Computed values

cubic TiIrHgAl (F$\bar{4}$3m, #216) by PET-MAD-S 1.6 (machine-learned potential) (remark: without LO-TO splitting) → highest zone-center phonon 260 cm⁻¹
tetragonal ScGaAl$_2$N$_4$ (P$\bar{4}$2m, #111) by GGA-PBEsol (remark: without LO-TO splitting) → highest zone-center phonon 699 cm⁻¹